Computed values

| compound | system | method | remark | ¹¹⁵In quadrupolar coupling constant C_Q [MHz] |
|---|---|---|---|---|
| amorphous InGaZnO4 (cooled at 270 K/ps) | In atom (bonded to 5 O and 1 H; to 5 O without the defect; 1.94 Å from the defect) at interstitial H (charge -1; as H on metal; nearest metals Zn at 1.7 Å, In at 1.9 Å, Ga at 2.9 Å, In at 3.1 Å and Ga at 3.5 Å) | LAK on r2SCAN geometries | such values missed their lab check, which had only other elements; a learned potential made the glass; usually not the lowest form at this charge; includes a lasting rearrangement of the glass | 112 |